Simulation summary

compound & space group & method & remark & mixing energy relative to SiO2 and GeO2 in the I-4 structure [meV/atom] \\
\hline
SiGeO4 & Cm, no. 8 & vdW-DF3-opt1 & doubtful: it includes the strain energy of another functional's geometry & 11.02 \\